Simulation summary

formula, symmetry, case, method, maximum atom-resolved spin moment [μ_B]
ordered Na0.5Li0.5FeF3, "Amm2, #38", FM spin arrangement, r²SCAN, 3.629